Task: estimate the PBE+D3(BJ) result for monoclinic S4 Sn1 V1 [P2/m, monoclinic] (+1.5% equibiaxial strain in (100)).
Answer: electronic density of states near the Fermi level (within about 0.2 eV) 0.476 states/eV per atom, DOS spin polarization near E$_F$ 59.58 %, maximum local spin moment 0.827 Bohr magnetons, ΔE vs. the undeformed cell 3.865 meV/atom and average in-plane stress (tensile positive) 2.196 GPa

Q: What does DFT (PBEsol) give for Al2AsN [Cm] (+0.5% biaxial strain in the (010) plane)?
A: The electronic density of states near the Fermi level (within about 0.2 eV) is 0.044 states/eV per atom, the ΔE vs. the undeformed cell is 0.400 meV/atom and the average in-plane stress (tensile positive) is 0.785 GPa.

Task: estimate the DFT (r2SCAN) result for orthorhombic ordered W$_{0.25}$Mo$_{0.75}$ [Cmmm, orthorhombic].
Answer: electronic density of states near the Fermi level (within about 0.2 eV) 0.541 states/eV per atom and average v$_F$ 7.621 10⁵ m/s

Q: What does DFT (r2SCAN) give for cubic Al2 Li1 [Fm$\bar{3}$m, cubic]?
A: The electronic density of states near the Fermi level (within about 0.2 eV) is 0.344 states/eV per atom and the average v$_F$ is 11.72 10⁵ m/s.

Task: estimate the TPSS result for tetragonal ordered Nb$_{0.5}$Ta$_{0.5}$C [P4/mmm, tetragonal].
Answer: electronic density of states near the Fermi level (within about 0.2 eV) 0.340 states/eV per atom and average v$_F$ 8.564 10⁵ m/s

Q: What does DFT (r2SCAN) give for hexagonal Cu4 Ge1 In1 [P$\bar{6}$m2, hexagonal]?
A: The electronic density of states near the Fermi level (within about 0.2 eV) is 0.289 states/eV per atom.

Q: What does PBE+D3(BJ) give for hexagonal Re1 S2 Se2 Sn1 [P$\bar{6}$m2, hexagonal]?
A: The electronic density of states near the Fermi level (within about 0.2 eV) is 0.477 states/eV per atom.

Q: What does rev-vdW-DF2 give for In2B3As5 [Fmm2] (at 0.5 GPa)?
A: The electronic density of states near the Fermi level (within about 0.2 eV) is 0.367 states/eV per atom.

Task: estimate the DFT (PBE) result for rhodium.
Answer: electronic density of states near the Fermi level (within about 0.2 eV) 1.376 states/eV per atom and average v$_F$ 5.876 10⁵ m/s

Task: estimate the DFT (PBEsol) result for Cd2AsF [R-3m] (at 10 GPa).
Answer: electronic density of states near the Fermi level (within about 0.2 eV) 0.061 states/eV per atom

Q: What does vdW-DF-cx give for Cu2H [C2/m] (on the lattice of V2H)?
A: The electronic density of states near the Fermi level (within about 0.2 eV) is 0.184 states/eV per atom and the average v$_F$ is 8.708 10⁵ m/s.

Q: What does rev-vdW-DF2 give for hexagonal Se4 Ta1 W1 [P$\bar{6}$m2, hexagonal] (+3% equibiaxial strain in (0001))?
A: The electronic density of states near the Fermi level (within about 0.2 eV) is 0.446 states/eV per atom, the ΔE vs. the undeformed cell is 23.59 meV/atom and the average in-plane stress (tensile positive) is 5.762 GPa.